Compound  Case  Functional  Remark  ⁶⁷Zn NQCC (C_Q) [MHz]
a-InGaZnO4 (low density, 4.75 g/cc)  Zn atom (bonded to 3 O; 3.23 Å from the defect) at an O vacancy (charge +2; the missing O was bonded to 1 In, 1 Ga and 1 Zn; nearest metals Zn at 2.0 Å, In at 2.3 Å, Ga at 2.9 Å, Zn at 3.2 Å and Ga at 3.3 Å)  HSE06 on r2SCAN geometries  such values missed their lab check; a learned potential made the glass  51.3